When CHCHCHCHCHCH(a) → CHCHCHCHCCH(a) + H(a) on the W(110) facet is calculated with RPBE//rev-vdW-DF2 (remark: not checked against measurements), the energy change of the surface reaction, each species adsorbed on its own is -0.98 eV.

We ran rev-vdW-DF2 on r2SCAN+rVV10 geometries on the reaction Ge-Se + H2O → Ge-OH + H-Se of one molecule with one Ge-Se bond in GeSe with an amorphous structure (min. found across such bonds) (remark: the same calculation in r2SCAN+rVV10 missed its lab check on reaction energies; a learned potential made the glass) and found that its ΔE_rxn (vs. free molecule + empty glass, negative = favourable) is 0.03 eV.

We ran RPBE//rev-vdW-DF2 on the reaction CH3NH2* → CH3NH* + H* on Mo/Si-terminated tetragonal MoSi2(110) (remark: not checked against measurements) and found that its energy change of the surface reaction, each species adsorbed on its own is 0.31 eV.

We ran rev-vdW-DF2 on H loss from SiH2Cl2* to give SiHCl2* and H* on the Si-terminated (110) facet of Mo3Si already carrying 8.9 Si adatoms per nm² (lateral cell area: 1.35 nm²) (remark: not checked against measurements) and found that its energy change of the surface reaction, each species adsorbed on its own is -0.84 eV.

We ran optB88-vdW//rev-vdW-DF2 on the reaction cyclo[C(CH3)CH(O)CHCHCH]* → (MeCp)* + O* on Ir(100) (remark: not checked against measurements) and found that its energy change of the surface reaction, each species adsorbed on its own is -0.75 eV.

We ran rev-vdW-DF2 on the dissociation of adsorbed CH3CH2CH2C into adsorbed CH3CH2CHC and H on the Co/Si-terminated CoSi2(110) surface (remark: not checked against measurements) and found that its energy change of the surface reaction, each species adsorbed on its own is 0.40 eV.

When the surface step Al(CH3CH(CH2)CH3)2* + CuCl* → Al(CH3CH(CH2)CH3)2Cl* + Cu* at θ-CuAl2 (101), Al/Cu termination is calculated with RPBE//rev-vdW-DF2 (remark: this method puts whole depositions too far uphill), the energy change of the surface reaction, each species adsorbed on its own is -0.21 eV.

We ran optB88-vdW//rev-vdW-DF2 on the reaction CH* → C* + H* on Si-terminated tetragonal WSi2(112) precovered with 12.1 O per nm² (1.24 nm² cell) (remark: not checked against measurements; the surface itself rearranges; the layer rearranges into a higher form than its reference, and a lower one may exist; may include a further rebuilding of the surface) and found that its energy change of the surface reaction, each species adsorbed on its own is 0.71 eV.

We ran r2SCAN+rVV10 on the reaction Sn-O + H2O → Sn-OH + H-O of one molecule with one Sn-O bond in ZnSnO3 with an amorphous structure (one representative bond of length 2.03 Å between the attacked Sn (bound to 6 O) and the departing O (bound to 1 Zn and 2 Sn, at 106° and 128° to the bond)) (remark: this method missed its lab check on reaction energies; a learned potential made the glass; other bonds change too; the search is unsure in glasses with a metal; the molecule falls apart with no barrier; the attacked bond doesn't fully break) and found that its ΔE_rxn (vs. free molecule + empty glass, negative = favourable) is 0.57 eV.

When the reaction O-Ta(NMe2)4* + O → O-Ta(NMe2)3(NMeCH2)* + OH (hydrogen abstraction by a radical; following O-H* + Ta(NMe2)5 → O-Ta(NMe2)4* + HNMe2; the grafted Ta is bonded to one O of the surface) on low-cristobalite SiO2(101) with 4.9 single silanol groups per square nanometre (lateral cell area of 1.63 nm²) is calculated with rev-vdW-DF2//r2SCAN+rVV10 (remark: not checked against measurements; other bonds change too), the ΔE_rxn from the separated reactants to the separated products is -1.14 eV.

When the dissociation of adsorbed H2O into OH* and H* on Ru(0001) bearing 1.3 2,3-dimethyl-1,3-butadiene per nm² (1.59 nm² cell, dmbd: 2,3-dimethylbutadiene) is calculated with rev-vdW-DF2 (remark: not checked against measurements), the energy change of the surface reaction, each species adsorbed on its own is -0.46 eV.

When hydrogen transfer from CH2CCHCCH* to the Sc/Si-terminated ScSi(010) surface (c < a < b axis convention) to give CH2CCHCC* and H* is calculated with optB88-vdW//rev-vdW-DF2 (remark: not checked against measurements), the energy change of the surface reaction, each species adsorbed on its own is 0.40 eV.

We ran optB88-vdW//rev-vdW-DF2 on the reaction AlH2(dmap)* → AlH(dmap)* + H* on Al/Cu-terminated η2-CuAl(001) (axes b < c < a) (dmap: 1-dimethylamino-2-propoxide) (remark: this method puts whole depositions too far uphill) and found that its energy change of the surface reaction, each species adsorbed on its own is 0.19 eV.

We ran RPBE//r2SCAN+rVV10 on the reaction Br* + H* → HBr(g) (recombinative desorption) at the two atoms of one dimer (Ge-Br and Ge-H) on otherwise Cl-terminated Ge(001)-(2×1) (lateral cell area of 2.56 nm²) (remark: not checked against measurements) and found that its reaction energy ΔEr to the isolated products is 1.32 eV, its E_rxn, adsorbed final state, no desorption is 1.20 eV and its energy required to desorb the gaseous product is 0.12 eV.

When the reaction Zr(N(CH3)2)3(Cp)* → Zr(N(CH3)2)2(Cp)* + N(CH3)2* on Si-terminated ZrSi2(021) (axes c < a < b) is calculated with optB88-vdW//rev-vdW-DF2 (remark: this method puts whole depositions too far uphill), the energy change of the surface reaction, each species adsorbed on its own is -1.91 eV.

We ran RPBE//r2SCAN+rVV10 on the etch step (*Cl)(*O)(*OH)2AlCl2 → the surface without it + AlCl3(g) (AlCl3 leaving; once the site has reacted with 3 HCl) on unterminated a-Al2O3 slab (at the Al that starts bonded to O at 1.87, O at 1.94, O at 1.99, Cl at 2.25, Cl at 2.35 and Cl at 2.43 Å, whose 1.94 Å bond breaks, whose 1.87 Å bond breaks, whose 1.99 Å bond breaks, 1.11 nm² cell) (remark: not checked against measurements; it's only for a move to another site; one patch of a glass that a learned potential made) and found that its E(adsorbed products) − E(reactants), before desorption is -0.07 eV.

We ran r2SCAN+rVV10 on the reaction Hf-O + H2 → Hf-H + H-O of one molecule with one Hf-O bond in HfAl2O5 with an amorphous structure (one representative bond of length 2.11 Å between the attacked Hf (bound to 8 O) and the departing O (bound to 2 Al and 1 Hf, at 106° and 113° to the bond)) (remark: this method missed its lab check on reaction energies; a learned potential made the glass; other bonds change too; the search is unsure in glasses with a metal; the attacked bond doesn't fully break) and found that its ΔE_rxn (vs. free molecule + empty glass, negative = favourable) is 1.94 eV.

When the etch step *Zn + *OH + HCl(g) + H2O(g) → *Zn-Cl + H2O(g) + H2O(g) (HCl turning OH into H2O, with H2O as the proton's relay) on hydroxylated (0001) surface of wurtzite ZnO, with bridging OH at 5.6 nm⁻² (1.08 nm² slab model) is calculated with rev-vdW-DF2//r2SCAN+rVV10 (remark: not checked against measurements; other bonds change too; the polar slab has an unscreened field), the reaction energy before product desorption (relative to isolated reactants) is -3.24 eV.

We ran rev-vdW-DF2 on SiBr2Cl* → SiBrCl* + Br* on Si-terminated HfSi(210) (b < c < a) (remark: not checked against measurements) and found that its energy change of the surface reaction, each species adsorbed on its own is -0.33 eV.

When the reaction PH2* + H* → PH* + H2(g) (elimination from an adsorbed fragment; the group's H leaves with the other site's H, and its P atom bonds to that site) at two bonded surface atoms (In-PH2 and As-H) on otherwise unpassivated InAs(110) surface (lateral cell area of 1.57 nm²) is calculated with HSE06-D3(BJ)//r2SCAN+rVV10 (remark: not checked against measurements; the surface rearranged as it relaxed), the reaction energy ΔEr to the isolated products is 0.89 eV, the E_rxn, adsorbed final state, no desorption is 0.78 eV and the energy required to desorb the gaseous product is 0.11 eV.

We ran PBE0-D3(BJ) on r2SCAN+rVV10 geometries on the reaction Si-N + CH3OH → Si-OCH3 + H-N of one molecule with one Si-N bond in amorphous Si2N2O (at one 1.72 Å bond picked as typical, with the attacked Si bonded to 4 N, and the leaving N to 3 Si at angles of 118° and 128° to the bond) (remark: the same calculation in r2SCAN+rVV10 missed its lab check on reaction energies; a learned potential made the glass; other bonds change too; the attacked bond doesn't fully break) and found that its ΔE_rxn (vs. free molecule + empty glass, negative = favourable) is 1.75 eV.

When the conversion of adsorbed H2O and adsorbed iodine into adsorbed HI and adsorbed OH on Si/Ti-terminated Ti5Si3(0001) is calculated with optB88-vdW//rev-vdW-DF2 (remark: not checked against measurements; the program warned about an electronic state), the energy change of the surface reaction, each species adsorbed on its own is 0.62 eV.

We ran rev-vdW-DF2 on the reaction OH* → H* + O* on Ni-terminated δ-Ni2Si(100) (axes b < a < c) precovered with 13.4 Si per nm² (1.05 nm² cell) (remark: not checked against measurements; the surface itself rearranges) and found that its energy change of the surface reaction, each species adsorbed on its own is -0.71 eV.

When SiH2I2* dissociation into SiHI2* and H* on Si-terminated NiSi2(111) with 8.7 preadsorbed Cl atoms per nm² (lateral cell area: 1.15 nm²) is calculated with RPBE//rev-vdW-DF2 (remark: not checked against measurements; the surface itself rearranges; an adsorbed state may be short-lived), the energy change of the surface reaction, each species adsorbed on its own is 1.95 eV.